Calculated properties

When zinc hexafluorostannate [Fm3̄m] is calculated with PBEsol+D3(BJ)-ATM, the bulk modulus B0 is 90 GPa.
We ran GGA-PBEsol on ZrTaAlC [P-6m2] and found that its bulk modulus B0 is 168 GPa.